Crystal & System & Theory & Result \\
\hline
4H-SiC & complex of vanadium on the Si site and Ga on the Si site, on the hexagonal site of Si and the quasi-cubic site of Si, net spin 0 μB at charge 0 and 1 μB at charge -1 & DFT-HSE06 & transition level above valence band (0/-1) 1.55 eV; transition level below conduction band (0/-1) 1.59 eV \\
formation of Mo(NH$_2$)Cl$_4$* and HCl* from Mo(HCl)(NH$_2$)Cl$_4$* on the Mo/N-terminated (001) facet of β-phase Mo$_2$N & - & RPBE//rev-vdW-DF2 & activation barrier from the adsorbed reactant 0.00 eV \\